| Compound | Symmetry | Case | Method | Surface energy [J/m2] |
|---|---|---|---|---|
| Hf$_3$P$_4$ | I-43d | (100) surface | r²SCAN | 1.07 |
| Zn$_2$GaO$_2$N | P6$_3$mc | (11-20) surface | r²SCAN | 1.45 |